With transition-state theory on HSE06-D3(BJ)//r²SCAN+rVV10, we obtain for Hf(NO3)4 adsorbed on a full inhibitor layer of aniline (bound by aniline + OH* → C6H6N* + H2O; 4.2 per nm²), less one molecule per cell, on a-HfO2 slab with 6.7 surface OH per nm² (10 Pa gas pressure, 1.19 nm² cell) (remark: not checked against measurements; one patch of a glass that a learned potential made; with estimated vibrations) a log₁₀ of the equilibrium fractional surface coverage of the undissociated molecule at 250 °C, reactions excluded of -7.2.
Calculations on B2H6 adsorbed on H/Si0.5Ge0.5(100)-(2×1) (two H per dimer, one on each atom) (10 Pa gas pressure, 1.22 nm² cell) with transition-state theory on HSE06-D3(BJ)//r²SCAN+rVV10 (remark: not checked against measurements; one random arrangement of the alloy) yield a log₁₀ of the equilibrium fractional surface coverage of the undissociated molecule at 250 °C, reactions excluded of -8.1.
With transition-state theory on ωB97M-V//r²SCAN+rVV10, we obtain for tricarbonyl(trimethylenemethane)ruthenium adsorbed on Cl-passivated Si(100)-2×1 with each dimer atom bonded to one Cl (10 Pa gas pressure, 1.18 nm² cell) (remark: not checked against measurements) a log₁₀ of the equilibrium fractional surface coverage of the undissociated molecule at 250 °C, reactions excluded of -9.8.
With transition-state theory on r²SCAN+rVV10, we obtain for tricarbonyl(cycloheptatriene)molybdenum adsorbed on a full inhibitor layer of pyridine (bound by pyridine → C5H4N* + ½ H2; 4.7 per nm²) on clean tungsten (110) surface (10 Pa gas pressure, 1.48 nm² cell) (remark: not checked against measurements; with estimated vibrations) a log₁₀ of the equilibrium fractional surface coverage of the undissociated molecule at 250 °C, reactions excluded of -8.9.
Calculations on tris(acetylacetonato)ruthenium adsorbed on a full inhibitor layer of butanethiol (bound by BuSH → C4H9S* + ½ H2; 5.7 per nm²), less one molecule per cell, on clean ruthenium (0001) surface (10 Pa gas pressure, 1.57 nm² cell) with transition-state theory on rev-vdW-DF2//r²SCAN+rVV10 (remark: not checked against measurements; with estimated vibrations) yield a log₁₀ of the equilibrium fractional surface coverage of the undissociated molecule at 250 °C, reactions excluded of -8.8.
Calculations on triisobutylaluminium adsorbed on a full inhibitor layer of (dimethylamino)trimethylsilane (bound by SiMe3(NMe2) + H* → SiC3H9* + C2H7N; 2.8 per nm²), less one molecule per cell, on a-SiO2 slab with 4.1 surface OH per nm² (10 Pa gas pressure, 1.45 nm² cell) with transition-state theory on r²SCAN+rVV10 (remark: not checked against measurements; one patch of a glass that a learned potential made; the slab has a lower form; with estimated vibrations) yield a log₁₀ of the equilibrium fractional surface coverage of the undissociated molecule at 250 °C, reactions excluded of -6.8.
With transition-state theory on HSE06-D3(BJ)//r²SCAN+rVV10, we obtain for tricarbonyl(trimethylenemethane)ruthenium adsorbed on La2O3(0001) (hexagonal, hydroxylated, 10.0 OH/nm²) (10 Pa gas pressure, 1.20 nm² cell) (remark: not checked against measurements; includes a rearrangement of the surface; the slab has a lower form; the surface has many forms, and lower ones may exist) a log₁₀ of the equilibrium fractional surface coverage of the undissociated molecule at 250 °C, reactions excluded of -5.1.
Calculations on bis(acetylacetonato)dioxomolybdenum adsorbed on a full inhibitor layer of acetic acid (bound by AcOH + OH* → C2H3O2* + H2O; 5.4 per nm²) on a-Al2O3 slab with 7.2 surface OH per nm² (10 Pa gas pressure, 1.11 nm² cell) with transition-state theory on rev-vdW-DF2//r²SCAN+rVV10 (remark: not checked against measurements; crowded by its periodic images; one patch of a glass that a learned potential made; the reference layer relaxed to a lower form; the slab has a lower form; with estimated vibrations) yield a log₁₀ of the equilibrium fractional surface coverage of the undissociated molecule at 250 °C, reactions excluded of -7.9.
Calculations on H2O adsorbed on a full inhibitor layer of acetic acid (bound by AcOH + OH* → C2H3O2* + H2O; 4.1 per nm²) on amorphous MoO3 slab with a surface OH density of 4.1 per nm², modeling the native oxide on molybdenum (10 Pa gas pressure, 1.46 nm² cell) with transition-state theory on ωB97M-V//r²SCAN+rVV10 (remark: r2SCAN+rVV10 missed its lab check on layers' densities and losses; one patch of a glass that a learned potential made) yield a log₁₀ of the equilibrium fractional surface coverage of the undissociated molecule at 250 °C, reactions excluded of -7.3.
Calculations on H2 adsorbed on a full inhibitor layer of ethanol (bound by EtOH + OH* → C2H5O* + H2O; 4.5 per nm²) on hydroxylated m-ZrO2(-111) surface (4.5 bridging OH/nm²) (10 Pa gas pressure, 1.33 nm² cell) with transition-state theory on HSE06-D3(BJ)//r²SCAN+rVV10 (remark: r2SCAN+rVV10 missed its lab check on layers' densities and losses) yield a log₁₀ of the equilibrium fractional surface coverage of the undissociated molecule at 250 °C, reactions excluded of -7.9.
Calculations on H2O adsorbed on a full inhibitor layer of acetic acid (bound by AcOH → C2H3O2* + H*; 3.2 per nm²) on pristine C54-TiSi2(001) (10 Pa gas pressure, 1.57 nm² cell) with transition-state theory on r²SCAN+rVV10 (remark: this method missed its lab check on layers' densities and losses; includes a rearrangement of the surface; the slab has a lower form) yield a log₁₀ of the equilibrium fractional surface coverage of the undissociated molecule at 250 °C, reactions excluded of -4.4.
Calculations on HfCl4 adsorbed on a full inhibitor layer of butanethiol (bound by BuSH → C4H9S* + ½ H2; 5.6 per nm²) on clean copper (110) surface (10 Pa gas pressure, 1.08 nm² cell) with transition-state theory on rev-vdW-DF2//r²SCAN+rVV10 (remark: not checked against measurements; with estimated vibrations) yield a log₁₀ of the equilibrium fractional surface coverage of the undissociated molecule at 250 °C, reactions excluded of -10.6.
Calculations on tricarbonyl(trimethylenemethane)ruthenium adsorbed on a full inhibitor layer of 1,3-diisopropylimidazol-2-ylidene (bound by IiPr → C9H15N2* + ½ H2; 1.7 per nm²), less one molecule per cell, on clean (100)-oriented TiN surface (10 Pa gas pressure, 1.78 nm² cell) with transition-state theory on optB88-vdW//r²SCAN+rVV10 (remark: not checked against measurements; with estimated vibrations) yield a log₁₀ of the equilibrium fractional surface coverage of the undissociated molecule at 250 °C, reactions excluded of -2.4.
With transition-state theory on ωB97M-V//r²SCAN+rVV10, we obtain for bis(cyclopentadienyl)ruthenium adsorbed on β-Si3N4(0001) terminated with 6.0 Cl/nm² and 6.0 NH/nm² (10 Pa gas pressure, 1.50 nm² cell) (remark: not checked against measurements) a log₁₀ of the equilibrium fractional surface coverage of the undissociated molecule at 250 °C, reactions excluded of -8.1.
With transition-state theory on rev-vdW-DF2//r²SCAN+rVV10, we obtain for H2 adsorbed on a full inhibitor layer of methanesulfonic acid (bound by MeSO3H → CH3SO3* + ½ H2; 5.9 per nm²) on clean molybdenum (110) surface (10 Pa gas pressure, 1.54 nm² cell) (remark: r2SCAN+rVV10 missed its lab check on layers' densities and losses) a log₁₀ of the equilibrium fractional surface coverage of the undissociated molecule at 250 °C, reactions excluded of -9.0.
With transition-state theory on optB88-vdW//r²SCAN+rVV10, we obtain for MoO2Cl2 adsorbed on a full inhibitor layer of aniline (bound by aniline → C6H6N* + ½ H2; 3.9 per nm²) on bare cubic TaN(100), distorted (10 Pa gas pressure, 1.54 nm² cell) (remark: not checked against measurements; its electronic state is in doubt; the adsorbed precursor is ionized, so this holds only at about one per cell; the ideal slab's distortion is peculiar to this cell; with estimated vibrations) a log₁₀ of the equilibrium fractional surface coverage of the undissociated molecule at 400 °C, reactions excluded of -2.9.
With transition-state theory on rev-vdW-DF2//r²SCAN+rVV10, we obtain for H2 adsorbed on AlN(0001), with NH2 on three in four of the top Al atoms and NH3 on the rest, carrying the product of N-H* + Mo(NMe2)4 → N-Mo(NMe2)3* + HNMe2 (1.00 nm² cell, gas at 10 Pa) (remark: not checked against measurements; its electronic state is in doubt; the polar slab has an unscreened field; the precursor's own reaction is doubtful; the reference surface relaxed to a lower form) a log₁₀ of the equilibrium fractional surface coverage of the undissociated molecule at 250 °C, reactions excluded of -7.1.
Calculations on methoxo(methyl)bis(methylcyclopentadienyl)hafnium adsorbed on clean platinum (111) surface (10 Pa gas pressure, 1.07 nm² cell) with transition-state theory on optB88-vdW//r²SCAN+rVV10 (remark: not checked against measurements; its electronic state is in doubt) yield a log₁₀ of the equilibrium fractional surface coverage of the undissociated molecule at 250 °C, reactions excluded of 0.0.
With transition-state theory on HSE06-D3(BJ)//r²SCAN+rVV10, we obtain for (1-ethyl-1,4-cyclohexadiene)(ethylbenzene)ruthenium adsorbed on OH-covered wurtzite CoO(0001) (5.7 bridging OH/nm²) as a model for the native oxide on Co (10 Pa gas pressure, 1.40 nm² cell) (remark: not checked against measurements; crowded by its periodic images) a log₁₀ of the equilibrium fractional surface coverage of the undissociated molecule at 250 °C, reactions excluded of -5.3.
With transition-state theory on optB88-vdW//r²SCAN+rVV10, we obtain for HfCl4 adsorbed on a full inhibitor layer of aniline (bound by aniline → aniline*; 1.3 per nm²), less one molecule per cell, on clean iridium (111) surface (10 Pa gas pressure, 1.59 nm² cell) (remark: not checked against measurements; a better pose may have been missed; with estimated vibrations) a log₁₀ of the equilibrium fractional surface coverage of the undissociated molecule at 250 °C, reactions excluded of 0.0.
With transition-state theory on optB88-vdW//r²SCAN+rVV10, we obtain for (cyclopentadienyl)tris(dimethylamido)hafnium adsorbed on bare W-terminated WC(0001) (10 Pa gas pressure, 0.88 nm² cell) (remark: not checked against measurements) a log₁₀ of the equilibrium fractional surface coverage of the undissociated molecule at 250 °C, reactions excluded of 0.0.